Computed values

According to DFT (r2SCAN), a neutral V_O center in trigonal PrEu₂O₃ (P3̄m1, no. 164) (remark: 4f moments left out) has a change of the net moment by a vacancy of 0.03 μB.